gas-phase ion-pair dissociation e⁻ + SeBr2 → SeBr⁺ + Br⁻ + e⁻; CCSD(T)//ωB97X-D3(BJ) (remark: not checked against measurements); Eth (thermochemical, 0 K) 7.80 eV